| Formula | Space group | Functional | Volume per atom [Å^3/atom] |
|---|---|---|---|
| ZrTaHf₆ | Amm2, orthorhombic | HSE06 | 22.2 |